In the lab, SiAs2 (Pbam) shows a density of 4.3 g/cm³. With r2SCAN+rVV10, we obtain for orthorhombic silicon diarsenide (Pbam) a volumetric mass density of 4.23 g cm⁻³, a decomposition energy (negative if stable) of -29 meV per atom and an E_coh of 3.75 eV atom⁻¹.
Calculations on monoclinic ZrScLaBaO6 (C2/m) with r2SCAN meta-GGA yield a volumetric mass density of 6.02 g cm⁻³, a decomposition energy (negative if stable) of 35 meV per atom and an E_coh of 6.95 eV atom⁻¹.
Calculations on CsCdSbTe3 (Cmcm) with r2SCAN meta-GGA yield a volumetric mass density of 5.44 g cm⁻³, a decomposition energy (negative if stable) of 8 meV per atom and an E_coh of 2.47 eV atom⁻¹.
Calculations on trigonal GaZnCaSi5As2 (P-3m1) with r2SCAN meta-GGA yield a volumetric mass density of 3.69 g cm⁻³, a decomposition energy (negative if stable) of 24 meV per atom and an E_coh of 3.92 eV atom⁻¹.